Formula & Case & Method & Remark & Thermochemical threshold energy at 0 K [eV] \\
\hline
the gas-phase dissociative electron attachment e⁻ + ZrCl3(NSi2H6) → ZrCl2(NSi2H6) + Cl⁻ & - & r²SCAN-D4//ωB97X-D3(BJ) & not checked against measurements & 1.45 \\
gas-phase dissociative ionization e⁻ + WCpH → WH⁺ + Cp + 2 e⁻ & - & ωB97M-V//ωB97X-D3(BJ) & not checked against measurements & 12.05 \\
the gas-phase dissociative ionization e⁻ + RhH(PF3)4 → RhH(PF3)3 + PF3⁺ + 2 e⁻ & - & r²SCAN-D4//ωB97X-D3(BJ) & not checked against measurements & 12.50 \\
gas-phase ion-pair formation e⁻ + YHEt2 → YHEt⁺ (rearranged) + C2H5⁻ + e⁻ & - & B2GP-PLYP-D3(BJ)//ωB97X-D3(BJ) & not checked against measurements & 8.68 \\
gas-phase dissociative electron attachment e⁻ + B(tBu)Cl2 → B(tBu)Cl⁻ + Cl & - & ωB97M-V//ωB97X-D3(BJ) & not checked against measurements & 4.53 \\
gas-phase ion-pair formation e⁻ + Cu(acac)(NCMe) → Cu(NCMe)⁺ + acac⁻ + e⁻ & NCMe: acetonitrile, acac: acetylacetonato & ωB97M-V//ωB97X-D3(BJ) & not checked against measurements & 6.83 \\
reaction Os(OH)2(g) + e⁻ → Os(OH)⁺(g) + OH⁻(g) + e⁻ & - & B2GP-PLYP-D3(BJ)//ωB97X-D3(BJ) & not checked against measurements; a ground state's spin is unsure & 10.95 \\
gas-phase dipolar dissociation e⁻ + Co(C2H4)2 → Co(C2H4)⁻ + C2H4⁺ + e⁻ & - & B2GP-PLYP-D3(BJ)//ωB97X-D3(BJ) & not checked against measurements; a ground state's spin is unsure & 11.40 \\
gas-phase dissociative ionization e⁻ + AlMe2(NH3) → AlMe2 + NH3⁺ + 2 e⁻ & - & CCSD(T)//ωB97X-D3(BJ) & not checked against measurements & 11.01 \\
gas-phase dissociative ionization e⁻ + TeCl(NHMe) → Te(NHMe)⁺ + Cl + 2 e⁻ & - & B2GP-PLYP-D3(BJ)//ωB97X-D3(BJ) & not checked against measurements; a ground state's spin is unsure & 10.41 \\
gas-phase ion-pair formation e⁻ + Rh(iPr-amd)(CO) → Rh(iPr-amd)⁻ + CO⁺ + e⁻ & iPr-amd: N,N'-diisopropylacetamidinato & r²SCAN-D4//ωB97X-D3(BJ) & not checked against measurements; a ground state's spin is unsure & 16.11 \\
the gas-phase dissociative electron attachment e⁻ + Ru(acac)2 → Ru(acac) + acac⁻ & acac: acetylacetonato & PBE0-D3(BJ)//ωB97X-D3(BJ) & not checked against measurements; a ground state's spin is unsure & 1.85 \\
dissociative electron capture by gaseous AlF2Cl to give AlFCl + F⁻ & - & r²SCAN-D4//ωB97X-D3(BJ) & not checked against measurements & 3.19 \\
the gas-phase dissociative electron attachment e⁻ + SiH2(nPr) → SiH(nPr)⁻ + H & - & B2GP-PLYP-D3(BJ)//ωB97X-D3(BJ) & not checked against measurements & 2.15 \\
gas-phase dissociative ionization e⁻ + GaMeI → GaMe⁺ + I + 2 e⁻ & - & CCSD(T)//ωB97X-D3(BJ) & not checked against measurements & 9.50 \\
gas-phase dissociative electron attachment e⁻ + GaMe(SH) → Ga(SH) + CH3⁻ & - & PBE0-D3(BJ)//ωB97X-D3(BJ) & not checked against measurements & 1.27 \\
the gas-phase dissociative electron attachment e⁻ + In(OSiH3) → In⁻ + SiH3O & - & r²SCAN-D4//ωB97X-D3(BJ) & not checked against measurements; an atom's spin-orbit lowering may be too small & 3.84 \\
gas-phase dissociative electron attachment e⁻ + InMe2(hfac) → InMe2⁻ + hfac & hfac: hexafluoroacetylacetonato & ωB97M-V//ωB97X-D3(BJ) & not checked against measurements & 3.21 \\
gas-phase dissociative electron attachment e⁻ + tBuBr → tBu + Br⁻ & parent molecule: tert-butyl bromide & ωB97M-V//ωB97X-D3(BJ) & not checked against measurements & -0.34 \\
dissociative electron capture by gaseous VOBr2 to give VOBr + Br⁻ & - & CCSD(T)//ωB97X-D3(BJ) & not checked against measurements; some of this molecule's thresholds have a large triples correction & 0.31 \\
gas-phase dissociative ionization e⁻ + GeMe2I2 → GeMe2I⁺ + I + 2 e⁻ & - & PBE0-D3(BJ)//ωB97X-D3(BJ) & not checked against measurements & 9.69 \\
electron-impact cracking of GaHCl gas to GaCl⁺ + H + 2e⁻ & - & PBE0-D3(BJ)//ωB97X-D3(BJ) & not checked against measurements & 10.78 \\
dissociative (e,2e) reaction of gas-phase SeO2Cl leading to neutral SeO2 and the Cl⁺ ion & - & PBE0-D3(BJ)//ωB97X-D3(BJ) & not checked against measurements & 13.84 \\
the gas-phase dissociative electron attachment e⁻ + [Cu(iPr-amd)]2 → Cu(iPr-amd)⁻ (rearranged) + Cu(iPr-amd) & iPr-amd: N,N'-diisopropylacetamidinato & ωB97M-V//ωB97X-D3(BJ) & not checked against measurements & 3.33 \\
electron-induced ion-pair dissociation of gaseous N2F4 into NF2⁺ and NF2⁻ & parent molecule: tetrafluorohydrazine & PBE0-D3(BJ)//ωB97X-D3(BJ) & not checked against measurements & 11.50 \\
the gas-phase dissociative electron attachment e⁻ + HfPh(OMe)3 → HfPh(OMe)2⁻ + OCH3 & - & B2GP-PLYP-D3(BJ)//ωB97X-D3(BJ) & not checked against measurements & 4.97 \\
gas-phase dissociative electron attachment e⁻ + SiMe2 → SiMe + CH3⁻ & - & PBE0-D3(BJ)//ωB97X-D3(BJ) & not checked against measurements & 3.13 \\
the gas-phase dissociative electron attachment e⁻ + 4-MeOC6H4NH2 → C7H7O (SMILES COc1cc[c]cc1) + NH2⁻ & parent molecule: 4-methoxyaniline & r²SCAN-D4//ωB97X-D3(BJ) & not checked against measurements & 3.61 \\
gas-phase CF2⁺ production via e⁻ + CH3CF2 → CF2⁺ + CH3 + 2e⁻ & parent molecule: 1,1-difluoroethyl radical & CCSD(T)//ωB97X-D3(BJ) & not checked against measurements & 13.88 \\
dissociative electron capture by gaseous SbCl2(SH) to give SbCl(SH) + Cl⁻ & - & ωB97M-V//ωB97X-D3(BJ) & not checked against measurements & -0.25 \\
dissociative electron capture by gaseous GaHFCl to give GaHF + Cl⁻ & - & r²SCAN-D4//ωB97X-D3(BJ) & not checked against measurements & 0.72 \\
O atom elimination from TeOCl upon gas-phase electron capture to leave the TeCl⁻ anion & - & PBE0-D3(BJ)//ωB97X-D3(BJ) & not checked against measurements & 1.30 \\